We ran HSE06 on an iridium atom occupying a hafnium lattice site (Ir_Hf) in monoclinic HfO2 (charge +2, spin 3/2, about C1 symmetry, nucleus: O with 1 Ir at 1.95 Å and 3 Hf at 2.28 to 2.57 Å, 1.95 Å from the atom with the most spin) (remark: the ground state is unsure) and found that its ¹⁷O isotropic hyperfine coupling constant is -6.79 MHz, its anisotropic part b of the ¹⁷O hyperfine interaction (A∥ = a_iso + 2b) is 6.55 MHz, its quadrupolar coupling constant χ of oxygen-17 is -4.66 MHz, its η_EFG is 0.48, its spin-up minus spin-down electron count in the atom's Voronoi cell is 0.222 electrons and its s-orbital spin population in the atom's PAW sphere is 0.004 electrons.